DFT results

the dissociation of cyclo[CH(SiI)CHCHCHCH]* into cyclo[CH(Si)CHCHCHCH]* and I* on the Si-terminated PtSi(011) surface (axes b < a < c) was studied in r2SCAN+rVV10//rev-vdW-DF2 (remark: the same calculation in rev-vdW-DF2 missed its lab check; the saddle has no imaginary mode on a rigid slab), where its forward activation barrier from the adsorbed reactant equals 0.49 eV.

Within HSE06 + Boltzmann transport with a constant mean free path, rock-salt TiN [Fm-3m] (r2SCAN structure) (remark: not checked against measurements) is found to have a transverse orbital magnetoresistance Δρ/ρ at Bλ = 100 T nm (averaged over three axes) of 0.26 %, a transverse orbital magnetoresistance Δρ/ρ at Bλ = 1000 T nm (averaged over three axes) of 7.8 %, a longitudinal orbital magnetoresistance Δρ/ρ at Bℓ = 100 T nm, averaged over three axes of 0.11 % and a longitudinal orbital magnetoresistance Δρ/ρ at Bℓ = 1000 T nm, averaged over three axes of 2.1 %.

*CH3C(CH)OH + *O → *CH3C(C)OH + *OH on Ru(0001) was studied in harmonic transition-state theory on optB88-vdW//rev-vdW-DF2 (remark: the same calculation in rev-vdW-DF2 missed its lab check on barriers), where its log10 k_fwd (s⁻¹ per site, unit coverages) at 200 °C equals 0.7, its log10 k_fwd (s⁻¹ per site, unit coverages) at 300 °C equals 3.0, its log10 k_fwd (s⁻¹ per site, unit coverages) at 400 °C equals 4.7 and its base-10 logarithm of the per-site reverse rate constant in s⁻¹ at 300 °C and unit coverages equals 4.0.

Within LAK ΔSCF on r2SCAN geometries, the nearest metal to an H on metal at interstitial H (charge -1) in underdense amorphous InGaZnO4 of density 5.53 g/cm³ (remark: not checked against measurements; a learned potential made the glass; some sites include a lasting rearrangement of the glass; most sites probably have a lower form) is found to have a 1σ width of the In 3d core-level shift (CLS) distribution for the 9 sites where that species is In of 0.22 eV and a 1σ width of the Zn 2p core-level shift (CLS) distribution for the 15 sites where that species is Zn of 0.29 eV.

the surface step BH2OC(CH3)(CHC(CH3)(O))* → BHOC(CH3)(CHC(CH3)(O))* + H* on the Mo(110) surface was studied in harmonic transition-state theory on rev-vdW-DF2 (remark: this method missed its lab check on barriers), where its log10 k_fwd (s⁻¹) at 200 °C equals 11.0, its log10 k_fwd (s⁻¹) at 300 °C equals 11.6, its log10 k_fwd (s⁻¹) at 400 °C equals 12.0, its base-10 logarithm of the per-site reverse rate constant in s⁻¹ at 300 °C and unit coverages equals 9.1 and its log10 of the reaction probability per gas-surface collision at 300 °C equals 0.0.

Within r2SCAN on HSE06 geometries, an aluminum atom occupying a titanium lattice site in rutile (titanium(IV) oxide) (charge 0, spin 1/2, about C1 symmetry, nucleus: Al with 6 O at 1.87 to 1.95 Å, part of the defect, 1.95 Å from the atom with the most spin) (remark: the isotropic part lacks core polarization) is found to have a ²⁷Al isotropic hyperfine coupling constant of -18.6 MHz and a b(²⁷Al) = (A_∥ − A_iso)/2 of 0.88 MHz.

the gas-phase ion-pair formation e⁻ + NiCl2(thf) → NiCl(thf)⁺ + Cl⁻ + e⁻ (thf: tetrahydrofuran) was studied in PBE0-D3(BJ)//ωB97X-D3(BJ) (remark: not checked against measurements), where its thermochemical threshold at 0 K equals 7.19 eV.

the reaction CoCp(CO)2* → Co(CO)2* + (Cp)* on Si-terminated CoSi2(111) was studied in optB88-vdW//rev-vdW-DF2 (remark: the same calculation in rev-vdW-DF2 missed its lab check; DFT didn't follow the whole path), where its forward activation barrier from the adsorbed reactant equals 0.72 eV and its saddle-point energy with respect to the gaseous reactant equals -0.60 eV.

a stack of monoclinic HfO2(001) between Ti3AlC(001) electrodes was studied in LAK (remark: one small model of the interface), where its Bader electron transfer from oxide to electrode per interface area equals -2.55 per nm².

gaseous AlH(NEt2) (name: (diethylamido)hydridoaluminium) was studied in ωB97X-D3(BJ), where its net Hirshfeld charge on the Al atom equals 0.31 e, its Hirshfeld charge of the lone H atom attached to the central Al atom equals -0.16 e, its Hirshfeld fragment charge q(NEt2) equals -0.16 e, its Hirshfeld ρ_s(Al) equals 0.79, its Hirshfeld ρ_s of the terminal H at the central Al equals 0.11 and its Hirshfeld spin population of the diethylamido group equals 0.11.

The band of the N-H stretch of hydrogen-bonded NH bonded to three Ga (6 modes per cell) on GaN(10-10), with one F on each top Ga and one H on each top N (1.0 nm² cell) was studied in r2SCAN+rVV10 (remark: rough for a hydrogen-bonded group), where its anharmonicity-corrected wavenumber (Morse model) equals 3198 cm-1.

Within r2SCAN+rVV10, the reaction 1/2 O2(g) → O(surface) on copper (111) surface, bare before adsorption, with 4.6 × 10¹⁴ O atoms/cm² adsorbed (0.66 nm² cell) (remark: this method missed its lab check) is found to have an integral reaction energy at this coverage, averaged from zero coverage of -1.89 eV and a mean energy of reaction for raising the coverage from 1.5 per nm² to this value of -1.90 eV.

Within B3LYP-D4/C-PCM, the fourth transition state in the aqueous cleavage of the Si-O bond of Si(OH)2F-OSiH3 (a cluster model of SiO2) by water (3 further explicit waters, in pure water, associative path; at this point: Si-O breaks) is found to have a distance between the central Si and the leaving O of 2.221 Å and an imaginary frequency (absolute value) of 137 cm-1.

Within r2SCAN+rVV10, an F atom (in CF2O; bonded to C; one of 2 alike) of reacted COF2 (turned into CHF2O2 (with OH from the slab, on Si)) on α-cristobalite SiO2(101) with 4.9 single silanols per nm² (coverage 0.61 per nm²) (remark: other products may be lower) is found to have a bond distance R(F–C) of 1.36 Å and a vertical distance above the highest heavy atom of the adsorbate-free surface of 1.1 Å.

gaseous Nb(NtBu)H (name: (tert-butylimido)hydridoniobium) was studied in ωB97M-V//ωB97X-D3(BJ), where its Nb 4d character of the orbital vacated on vertical ionization equals 54 %, its Nb 5s character of the orbital vacated on vertical ionization equals 40 %, its ionized-orbital character not attributable to occupied free-atom shells (vertical ionization) equals 4 % and its RMS radius of the orbital vacated by vertical ionization equals 1.7 Å.

Within ωB97M-V//ωB97X-D3(BJ), gaseous GeMe(NH2) (name: amido(methyl)germanium) (remark: more diffuse functions might bind the anion more; the ion is at best metastable) is found to have a Ge 4p contribution to the orbital occupied by the extra electron at the optimized anion geometry of 86 %, a N 2p contribution to the orbital occupied by the extra electron at the optimized anion geometry of 6 %, an added-electron orbital character not attributable to occupied free-atom shells (geometry-optimized anion) of 4 % and a root-mean-square radius of the excess electron's orbital at the optimized anion geometry of 2.2 Å.